DFT results

DFT-HSE06 gives a neutral Ti-on-Sn antisite (site 1 of 2) in TiSn2PtSe8 in P1 (24-atom cell, from the pure elements) (remark: doubtful: it includes the strain energy of another functional's geometry) a formation energy of -1.74 eV.